Computed values

| Formula | Symmetry | Theory | Density [g/cm³] | Energy above competing phases [meV/atom] | Cohesive energy [eV/atom] |
|---|---|---|---|---|---|
| monoclinic Rb2 S3 Si1 | C2/m | r²SCAN+rVV10 | 2.81 | -40 | 3.94 |